DFT results

## HTi (No. 225)
r2SCAN results
formation energy: -0.4 eV/atom

## As2CTa3 (No. 194)
phonons alone in r²SCAN, at 300 K results
mean free path of electrons at 300 K in r2SCAN: 10.9 nm

## MgPd2Sn2 (No. 164)
PBEsol results
magnetic moment: 0.0 μB/atom

## B2BiLuO6 (No. 148)
r2SCAN results
magnetic moment: 0.0 μB/atom

## Pb8Pd5 (No. 221)
r2SCAN results
density: 11.54 g/cm³
cohesive energy: 3.49 eV/atom
states at Fermi level: 0.498 per eV per atom

## CO2 (Pa-3)
HSE06 results
calculated band gap: 8.6 eV

## Ba3Bi4I2 (No. 139)
r2SCAN results
share of sunlight that a flat surface absorbs: 40 %
plasmonic quality −ε1/ε2 at 633 nm: 0.73
reflectance at 633 nm: 64 %
transmittance of daylight through a film 10 nm thick: 77 %
contrast of the reflectance between polarisations at 633 nm: 57 points

## B2F8Sr (No. 87)
r2SCAN results
electronic permittivity: 1.71

## IrScSi (No. 62)
r2SCAN results
contrast of the reflectance between polarisations at 633 nm: 5 points
mean ε2 of the transitions between bands from 800 to 2500 nm: 18.8
mean absorption of a small sphere in water from 700 to 1350 nm: 4.1 μm² per μm³
mean absorption of a small sphere in water from 400 to 700 nm: 10.8 μm² per μm³

## Ba2LuBiO6 (Fm-3m)
r²SCAN+rVV10 results
magnetic moment: 0.0 μB/atom

## B8CLi10 (No. 187)
r2SCAN results
calculated band gap: 0.0 eV

## AlHg2PSe2 (No. 9)
a calculation of effective masses (r²SCAN on HSE06's structure, without spin-orbit coupling) results
hole mass in the lightest direction: 0.26 mₑ
hole mass in the heaviest direction: 1.35 mₑ
holes' distance to the next band at their edge: 0.10 eV
electrons' least distance to the next band, among the states near their edge: 0.87 eV
holes' least distance to the next band, among the states near their edge: 0.03 eV
mean mass of the heavier carrier in r2SCAN: 0.54 mₑ